Crystal	Space group	System	Functional	Remark	Result
NdCsS2	#166	(11-20)-oriented surface, 4.2 Å film	HLE17	-	magnetization M 0.8 μB/atom
Ta5NbRu6	C2/m	neutral Ta vacancy (site 1 of 3), 24-atom cell, from the pure elements	AM05	doubtful: it includes the strain energy of another functional's geometry	E_f 3.9 eV
Ag8Ge	#139	-	PET-OMat-S (machine-learned potential)	-	elastic stiffness c44 31.19 GPa; polycrystalline Poisson's ratio ν (Hill average) 0.402; polycrystalline longitudinal sound velocity 3.342 km/s; S-wave velocity of the polycrystalline material 1.353 km/s; elastic Debye temperature θ_D 174.5 K
Sn2VTiS8	#10	2D sheet, 1 layer	r2SCAN	doubtful: it includes the strain energy of another functional's geometry	ΔH_f -0.8 eV atom⁻¹
SnKFBr2	#11	2D sheet, 1 layer	SCAN	doubtful: it includes the strain energy of another functional's geometry	ΔH_f -1.8 eV atom⁻¹
BaSr2Ti3O9	P-3m1	neutral O vacancy (site 1 of 2), 30-atom cell	PBEsol	doubtful: the moment doesn't fit the electron count, so bands are partly filled on this k-mesh	calculated largest E_g near the Fermi energy 1.765 eV; calculated E_gap (HOMO-LUMO) 0.000 eV
Na3H2I	Immm	(100) surface, 8.6 Å film	HSE06	-	film thickness measured between the outermost atomic centers 6.689 angstrom; shortest interatomic distance 2.231 angstrom
Fe2LaSi	#160	(11-20)-oriented surface, 5.9 Å film	HSE12s	doubtful: it includes the strain energy of another functional's geometry	E_surf 1.0 J/m²
Cd3HgS3Se	Amm2	neutral Cd-on-Hg antisite, 32-atom cell, from the pure elements	HSE06	doubtful: it includes the strain energy of another functional's geometry	E_f -1.1 eV
NiV3Ta2	#166	neutral tantalum-on-nickel antisite defect (Ta_Ni), 24-atom cell	PBEsol	-	electronic DOS in a window of about ±0.4 eV centered on the Fermi energy 0.974 states/eV per atom
TiHf2Se4Te2	#12	-	BEEF-vdW	doubtful	electronic DOS in a window of about ±0.4 eV centered on the Fermi energy 0.337 states/eV per atom
Pt5Ir4	#139	(100)-oriented surface, 12.4 Å film	PET-OMat-S (machine-learned potential)	-	E_surf 2.1 J/m²
HfTeSCl2	#8	-	r2SCAN	-	median of the energy distribution of optical transitions 4.631 eV
PtY5Te4	#139	-	PBEsol	-	mean atomic volume 27 Å3/atom
BiPtSb	#198	(001)-oriented surface, 13.2 Å film	PBEsol	-	E_surf 0.8 J/m²
AlAgMg2Te4	#121	cadmium-for-aluminum substitution (Cd_Al), 1 in 5	SCAN+rVV10	-	calculated largest E_g near the Fermi energy 2.021 eV; calculated E_gap (HOMO-LUMO) 0.000 eV